1. AuCu5Sn6 (P-3m1, #164), +1.5% biaxial strain in the (10-10) plane: DFT (PBEsol) c-axis lattice parameter 15.46 angstrom, density 8.820 g/cm^3, average nearest-neighbor distance 2.620 angstrom, minimum first-shell distance around Cu 2.506 angstrom, maximum first-shell Cu–neighbour separation r_max 2.713 angstrom, ε⊥ (normal to the (10-10) plane) -1.581 %